DFT results

r2SCAN with HSE06 band edges gives a V_B center in RbZn4(BO3)3 [P2/c] (site 2f at 0.5 0.65 0.25) (remark: further charges may be stable) a spectral width of the emission at T = 300 K (h⁺ capture, initial q = -2) of 0.75 eV. r2SCAN with HSE06 band edges predicts that a Cu_i center in CaF2 (calcium difluoride) [Pnma] (remark: further charges may be stable) has a full width at half maximum of the emission band at 300 K for electron capture at charge +2 of 0.88 eV. r2SCAN+rVV10 with HSE06 band edges predicts that a S_i center in MgCd4S5 [I-4] has a full width at half maximum of the emission band at 300 K for electron capture at charge +1 of 0.39 eV. r2SCAN with HSE06 band edges gives a K_Cd center in K3Cd2SbO6 [C2/m] (remark: further charges may be stable) a full width at half maximum of the emission band at 300 K for electron capture at charge 0 of 0.58 eV. r2SCAN with HSE06 band edges gives a Sr_C center in 4H-carborundum (site 2a at 0 0 0.19) (remark: further charges may be stable) a spectral width of the emission at T = 300 K (h⁺ capture, initial q = +2) of 0.38 eV. r2SCAN+rVV10 with HSE06 band edges predicts that Si on As's site in SiAs4Se8 [F-43m] has a spectral width of the emission at T = 300 K (h⁺ capture, initial q = -1) of 0.27 eV. HSE06 predicts that N on O's site in GaAl7O12 [R-3] (site 18f at 0.0 0.16 0.25) has a full width at half maximum of the emission band at 300 K for electron capture at charge 0 of 0.87 eV. r2SCAN with HSE06 band edges gives interstitial Ti in ZrTiO4 [P2/c] (remark: further charges may be stable) a spectral width of the emission at T = 300 K (h⁺ capture, initial q = +3) of 0.60 eV. r2SCAN+rVV10 with HSE06 band edges gives a Sn_Ga center in AgGaSiSe4 [I-4] a spectral width of the emission at T = 300 K (h⁺ capture, initial q = 0) of 0.38 eV. r2SCAN with HSE06 band edges predicts that a Pm_Ca center in Ca2VO4Cl [Pbcm] (site 4c at 0.12 0.25 0) (remark: further charges may be stable) has a spectral width of the emission at T = 300 K (h⁺ capture, initial q = 0) of 0.61 eV. r2SCAN+rVV10 with HSE06 band edges predicts that interstitial Se in GeSeS [P21/c] has a full width at half maximum of the emission band at 300 K for electron capture at charge +1 of 0.28 eV. r2SCAN with HSE06 band edges gives a Cl_O center in SrSeO3 (strontium selenite) [P2_1/m] (site 2e at 0.83 0.25 0.89) a spectral width of the emission at T = 300 K (h⁺ capture, initial q = 0) of 0.78 eV.